RhAl (CsCl prototype), Σ5 (310)[001] symmetric tilt GB, P on Al site, one solute atom per 0.84 nm² / RPBE (remark: not checked against measurements; the solute relaxes over 1 Å off that site) / ΔE_seg for the lowest-energy segregation site, bulk RhAl substitutional reference (negative = attractive) -1.48 eV